According to r2SCAN, lanthanum heptatantalate [P-6c2] has an energy gain on self-trapping of an excess electron of 0.18 eV, a depth of the electron polaron state below the conduction band minimum of 0.54 eV and an energy level below the CBM of an electron self-trapped on Ta of 0.54 eV.